Simulation summary

Crystal  Space group  Theory  Formation energy referenced to the Amm2 phases of CdHg2ZnTe4 and CdHg2ZnS4 [meV atom⁻¹]
ordered Cd0.25Hg0.5Zn0.25Te0.5S0.5  Amm2  HSE06  44.15